r2SCAN+rVV10 gives InSe [P63/mmc] a layer exfoliation energy of 15.1 meV Å⁻², an exfoliation energy of 53 meV atom⁻¹, a monolayer E_vac − E_VBM of 6.27 eV and a χ (monolayer) of 4.20 eV. r2SCAN+rVV10 gives ordered Ge0.5Si0.5F3 [Fmmm, No. 69] a layer exfoliation energy of 6.4 meV Å⁻², an exfoliation energy of 20 meV atom⁻¹, an exfoliation energy for a more favorable stacking order of 15.4 meV Å⁻² and a monolayer E_vac − E_VBM of 8.41 eV. r2SCAN+rVV10 predicts that ordered CaBr0.5Cl1.5 [R-3m, No. 166] has a layer exfoliation energy of 9.9 meV Å⁻², an exfoliation energy of 49 meV atom⁻¹, a monolayer E_vac − E_VBM of 8.33 eV and a χ (monolayer) of 2.34 eV. r2SCAN+rVV10 gives RhGeTe3 [R-3, No. 148] a layer exfoliation energy of 20.0 meV Å⁻², an exfoliation energy of 80 meV atom⁻¹ and a monolayer E_vac − E_VBM of 5.10 eV. r2SCAN+rVV10 predicts that MnTiS4 (manganese titanium sulfide) [P2/m, No. 10] has a layer exfoliation energy of 20.6 meV Å⁻², an exfoliation energy of 67 meV atom⁻¹, a monolayer E_vac − E_VBM of 5.94 eV and a χ (monolayer) of 5.66 eV. r2SCAN+rVV10 predicts that RhS2O6F2 [P-1, No. 2] has a layer exfoliation energy of 12.2 meV Å⁻², an exfoliation energy of 23 meV atom⁻¹, a monolayer E_vac − E_VBM of 6.21 eV and a χ (monolayer) of 4.57 eV. r2SCAN+rVV10 predicts that ordered Rb0.5K0.5FeP [P4mm, No. 99] has a layer exfoliation energy of 21.6 meV Å⁻², an exfoliation energy of 53 meV atom⁻¹, a monolayer DOS at EF of 0.76 per eV per atom, a vacuum potential jump across the isolated layer of 0.07 eV and a layer thickness between outermost atomic planes of 6.16 angstrom. r2SCAN+rVV10 gives Ba3Pt2 intermetallic [R-3m, No. 166] a layer exfoliation energy of 34.4 meV Å⁻², an exfoliation energy of 122 meV atom⁻¹, an exfoliation energy for a more favorable stacking order of 35.2 meV Å⁻², a monolayer DOS at EF of 0.48 per eV per atom and a work function of the layer of 2.65 eV. r2SCAN+rVV10 predicts that CrMoTe4 [P1] has a layer exfoliation energy of 22.2 meV Å⁻², an exfoliation energy of 89 meV atom⁻¹, a monolayer DOS at EF of 0.22 per eV per atom, a work function of the layer of 5.10 eV and a net magnetic moment of the monolayer of 0.05 μB per formula unit. r2SCAN+rVV10 predicts that ZrGeF6 [P2/c, No. 13] has a layer exfoliation energy of 19.1 meV Å⁻², an exfoliation energy of 48 meV atom⁻¹, an exfoliation energy of the unrelaxed monolayer of 23.1 meV Å⁻², a monolayer E_vac − E_VBM of 7.63 eV and a χ (monolayer) of 2.42 eV. r2SCAN+rVV10 predicts that germanium telluride [R-3m, No. 166] has a layer exfoliation energy of 30.5 meV Å⁻², an exfoliation energy of 211 meV atom⁻¹ and a vacuum potential jump across the isolated layer of 0.06 eV. r2SCAN+rVV10 predicts that Au3Sb2F18 [P21/c] has a layer exfoliation energy of 25.7 meV Å⁻², an exfoliation energy of 46 meV atom⁻¹, a monolayer E_vac − E_VBM of 9.48 eV and a χ (monolayer) of 8.25 eV.